| Compound | System | Functional | Remark | ΔE_rxn for the ligand-uptake step [eV] |
|---|---|---|---|---|
| clean bixbyite In₂O₃(111) | reaction In* + CF3COOH(g) → In(CF3COO)* + H* (on O) at a top In atom (originally bonded to 5 O), A = 1.78 nm² per surface cell | RPBE//r2SCAN+rVV10 | not checked against measurements; a state may be metastable | -1.19 |
| bare monoclinic ZrO2(-111) | reaction Zr(OCH3)* + CH3OH(g) → Zr(OCH3)2* + H* (on O) at a top Zr atom (originally bonded to 6 O), 1.33 nm² cell | rev-vdW-DF2//r2SCAN+rVV10 | not checked against measurements | -1.29 |